[r2SCAN+SOC] Ti4C2AsP (space group P-6m2), (11-20) surface plane, 6.3-Å-thick slab: density of states within about 0.2 eV of the Fermi level = 0.630 states/eV per atom
[HSE12] Sc5FeZn4 (space group P4/mmm), (110) surface, 9.1 Å film: density of states within about 0.2 eV of the Fermi level = 0.377 states/eV per atom, spin polarisation near the Fermi level = -12.83 %, largest spin moment on one atom = 2.837 μB
[WC] SnAgY (space group P6_3mc): density of states within about 0.2 eV of the Fermi level = 0.172 states/eV per atom
[r2SCAN meta-GGA] Co2Ir3Ru2 (space group C2/m), (100) surface plane, 8.7-Å-thick slab: density of states within about 0.2 eV of the Fermi level = 1.119 states/eV per atom, spin polarisation near the Fermi level = -17.62 %, largest spin moment on one atom = 2.052 μB
[BEEF-vdW] Ti5Si (space group Cmmm), (100) surface plane, 9.8-Å-thick slab: density of states within about 0.2 eV of the Fermi level = 1.380 states/eV per atom
[HSEsol+SOC] TaSe2 (space group Cmce), sheet, 1 layer: density of states within about 0.2 eV of the Fermi level = 0.488 states/eV per atom
[DFT (PBEsol)] ordered Ge0.4Si0.6C (space group Imm2), free-standing 2D crystal, layer count 1: density of states within about 0.2 eV of the Fermi level = 0.126 states/eV per atom
[HSE06 hybrid DFT] Ti4InGa (space group C2/m): density of states within about 0.2 eV of the Fermi level = 0.447 states/eV per atom